a collision-limit estimate on CCSD(T)//PBE0-D3(BJ) gives the gas-phase reaction NiCl2(NMe3) → NiCl2 + NMe3 (remark: not checked against measurements; the program warned about an electronic state) an upper-limit estimate of log10(k∞ / s⁻¹) at T = 200 °C of -1.0, an upper-limit estimate of log10(k∞ / s⁻¹) at T = 300 °C of 2.1 and an upper-limit estimate of log10(k∞ / s⁻¹) at T = 400 °C of 4.3.

HSE06 on r²SCAN geometries predicts that an O atom (bonded to 2 In and 2 Zn; 2.62 Å from the defect) at an O vacancy holding two H (charge 0; as two H on metals; the missing O was bonded to 2 In and 2 Zn; nearest metals Zn at 1.9 Å, Zn at 2.3 Å, In at 2.4 Å, In at 2.6 Å and Zn at 2.7 Å) in amorphous In-Zn oxide (In:Zn = 1:3) (remark: such values missed their lab check; a learned potential made the glass; includes a lasting rearrangement of the glass) has a ¹⁷O quadrupolar coupling constant C_Q of 3.50 MHz.

transition-state theory on r²SCAN+rVV10 gives the reaction [CHO2]* + Ru(tmm)(CO)3 → [CHO2]Ru(tmm)(CO)2* + CO (Ru(tmm)(CO)3 = tricarbonyl(trimethylenemethane)ruthenium) at a full inhibitor layer of HCOOH (bound by HCOOH + NH2* → CHO2* + NH3; 4.3 per nm²) on amorphous Si3N4 with surface densities of 4.3 NH2 and 4.3 NH per nm² (lateral cell area 1.16 nm², under 10 Pa of gas) (remark: not checked against measurements; an unconfirmed saddle; its edge-sharing tetrahedra may be unusually reactive; one patch of a glass that a learned potential made; the slab has a lower form; with estimated vibrations) a log10(ν / s⁻¹) of the reaction out of the adsorbed state at 250 °C of 13.5 and a log10 of the rate constant from the adsorbed state in s⁻¹ at 250 °C of -4.2.

r²SCAN gives a threefold-coordinated C atom with one dangling bond and three Si neighbours, near the interface between SiO2 and the polar (0001) and (000-1) faces of 4H-SiC (model no. 3) (1.0 Å into the 4H-SiC from interface 2, the C face, (000-1), of 4H-SiC against SiO2, Fermi level at the VBM of 4H-SiC, against H2 molecules) (remark: one site in one model; not checked against measurements) a formation energy relative to the H-passivated site (q = 0) of 2.13 eV and a formation energy relative to the H-passivated site (q = -1) of 3.61 eV.